First-principles data

## rhombohedral V2O3(0001) slab, 9.5-Å-thick slab
PBE results
remark: doubtful: it includes the strain energy of another functional's geometry
surface energy per unit area: 1.69 J/m^2

## In4AlAs5 in I-4m2, (100) surface, 4.3 Å film
r2SCAN results
remark: doubtful: it includes the strain energy of another functional's geometry
surface energy per unit area: 0.51 J/m^2

## Hf2ZrIn3C6 in P2/m, monoclinic
rev-vdW-DF2 results
remark: doubtful: it includes the strain energy of another functional's geometry
heat of formation: 0.35 eV per atom

## Ge3STe2(010) slab in Cm, monoclinic, 8.1-Å-thick slab
PBEsol results
valence band maximum below the vacuum level: 4.81 eV

## bcc Fe in Im-3m, (001) surface, 4.3 Å film
PBE results
work function Φ: 3.80 eV
observed: work function = 4.68 eV (bcc, single crystal, (001) face)

## MgCd2HgSe4 in Cm, monoclinic
PBEsol results
me*: 0.06 m_0

## CaPb3I8 in P-3m1, sheet, 1 layer
PBE results
valence band maximum below the vacuum level: 6.44 eV

## Sn4S5Se3 in Cm, monoclinic, neutral Se vacancy (VSe) (site 2 of 3), periodic cell with 24 atoms
PBEsol results
average displacement of first-nearest-neighbor atoms away from the defect site: 0.049 angstrom
maximum host-atom displacement Δr_max: 0.547 angstrom